Calculated properties

| compound | space group | case | method | remark | result |
|---|---|---|---|---|---|
| orthorhombic Mo₂Ir₃B₅ | Imm2 | neutral missing Ir atom (4-fold site), 50-atom simulation cell, with respect to the elemental phases | r2SCAN+SOC | doubtful: it includes the strain energy of another functional's geometry | formation energy 3.32 eV |
| rhombohedral Ag₂Hg₆BiSbO₁₂ | R3̄ | - | DFT (PBEsol) | - | formation energy -0.58 eV per atom |
| monoclinic CaFeO₂Cl | C2/m | neutral missing Fe atom, 30-atom simulation cell, with respect to the elemental phases | HSE06 hybrid DFT | not the ground state; doubtful: it includes the strain energy of another functional's geometry | formation energy 7.16 eV |
| As₂Te₃ | - | neutral antisite As on the Te sublattice (6-fold site) in a sheet, As-rich limit, 35-atom supercell | DFT-LDA | doubtful: it includes the strain energy of another functional's geometry | formation energy 1.29 eV |
| Zn2Si2P3As | C2 | Sn substituting for As, 1 in 4 | r2SCAN meta-GGA | - | lattice constant a 11.94 Å; lattice constant b 5.438 Å; lattice constant c 5.442 Å; mean distance from the doped site to its 4 nearest neighbours 2.553 Å; change in volume per atom 1.656 % |
| MnAuZn2 | I-4m2 | - | PET-OMat-S (machine-learned potential) | - | bulk modulus 104 GPa |
| rhombohedral NaSr₃PbB₃N₆ | R3̄m | - | mTASK | - | mean electron effective mass 0.62 electron masses |
| cubic Ni₃InN | Pm3̄m | Al incorporated on the In sublattice, substitution level 1/8 | r2SCAN meta-GGA | - | density of states within about 0.4 eV of the Fermi level 0.385 states/eV per atom |
| (112̄0)-oriented trigonal LaZrPd₂Sb₂ surface | P3̄m1 | slab thickness = 9.1 Å | HSE06 hybrid DFT | - | calculated band gap 0.00 eV |
| tetragonal Sr₂Ca₂SbBiO | I4mm | - | DFT-LDA | doubtful | mean electronic relative permittivity 11.20; long-wavelength refractive index (mean over directions) 3.347 |
| tetragonal La₅Zn₂Sn | I4/mcm | neutral missing La atom (14-fold site), cell size N_atoms = 32 | HSE06 hybrid DFT | - | density of states within about 0.4 eV of the Fermi level 0.952 states/eV per atom |
| triclinic CuV₂F₁₂ | P1̄ | - | rVV10 | - | net magnetic moment 0.07 μB per atom |
| Fe3Ni4 | Immm | - | DFT (PBEsol) | - | formation energy -0.05 eV per atom |
| hexagonal CaC₆ | P6₃/mmc | neutral native Ca interstitial, cell size N_atoms = 42 | HISS | doubtful: the cell, or its vacuum, may be too small for this result | density of states within about 0.4 eV of the Fermi level 0.139 states/eV per atom |
| CrAl7 | Fm-3m | neutral Cr vacancy, 32-atom cell, Al-rich | HSE06 hybrid DFT | doubtful: it includes the strain energy of another functional's geometry | formation energy 0.49 eV |
| Pt5In2Ga | Pbam | - | HSE06 hybrid DFT | - | volume 16.2 Å³ per atom |